Calculated properties

LDA gives a neutral Ge vacancy (site 1 of 2) in Ge2SiN4 (space group Cc) (28-atom cell, from the pure elements) (remark: doubtful: it includes the strain energy of another functional's geometry) a defect formation energy of 9.1 eV.